According to r2SCAN meta-GGA, a neutral vacancy on the oxygen sublattice (V(O)) (next to 2 Ta and 1 W) in TaWO₄ (P4̄2₁m) (relative to the pure elements, supercell of 24 atoms) has a formation energy of 6.2 eV.
At the GGA-PBE level, a neutral vacancy on the magnesium sublattice (V(Mg)) in rutile MgF₂ (P4₂/mnm) (+1.5% biaxial (001) strain, 24-atom supercell, Mg-rich conditions) shows a formation energy of 12.6 eV.
According to PET-OMAD-S (machine-learned potential), a neutral vacancy on the hafnium sublattice (V(Hf)) in MoZr₂Hf₂C₅ (R3̄m) (relative to the pure elements, supercell of 30 atoms) has a formation energy of 7.9 eV.
At the GGA-PBEsol level, a neutral vacancy on the chromium sublattice (V(Cr)) in MnCrB₂ (Amm2) (relative to the pure elements, supercell of 24 atoms) shows a formation energy of 2.9 eV.
At the DFT-LDA level, a neutral vacancy on the sulfur sublattice (V(S)) (next to 3 Nb) in NbMoS₄ (P6̄m2) (relative to the pure elements, supercell of 24 atoms) (remark: doubtful: it includes the strain energy of another functional's geometry) shows a formation energy of 2.7 eV.
According to r2SCAN meta-GGA, a neutral C interstitial in TiWAl6 (P4/mmm) (32-atom cell, from the pure elements) (remark: doubtful: it includes the strain energy of another functional's geometry) has a formation energy of 1.3 eV.
According to PET-OMat-S (machine-learned potential), a neutral vacancy on the gallium sublattice (V(Ga)) (next to 1 P and 3 Sb) in ordered GaP₀.₅Sb₀.₅ (P3m1) (relative to the pure elements, supercell of 36 atoms) has a formation energy of 1.5 eV.
At the vdW-DF level, a neutral vacancy on the molybdenum sublattice (V(Mo)) (site 1 of 3) in ordered W₀.₂₅Mo₀.₇₅S₂ (Pmm2) (relative to the pure elements, supercell of 24 atoms) (remark: doubtful: it includes the strain energy of another functional's geometry) shows a formation energy of 6.0 eV.
According to DFT-LDA, a neutral germanium-on-tellurium antisite (Ge(Te)) (next to 6 Ge) in Sc₂Ge₂Te₅ (P3̄m1) (relative to the pure elements, supercell of 36 atoms) (remark: doubtful: it includes the strain energy of another functional's geometry) has a formation energy of 1.4 eV.
At the PBEsol+D3 level, neutral hydrogen at an interstitial site (Hᵢ) in ZnTe (I4̄m2) (+1.6% biaxial (001) strain, 32-atom supercell, Te-rich conditions) (remark: doubtful: it includes the strain energy of another functional's geometry) shows a formation energy of 1.6 eV.
According to PW91, neutral hydrogen at an interstitial site (Hᵢ) in NiO (R3̄m) (28-atom simulation cell, O-rich chemical potentials) (remark: doubtful: it includes the strain energy of another functional's geometry) has a formation energy of 2.0 eV.
At the r2SCAN meta-GGA level, neutral nitrogen at an interstitial site (Nᵢ) in Ti₈C₅ (R3̄m) (26-atom simulation cell, Ti-rich chemical potentials) shows a formation energy of -4.0 eV.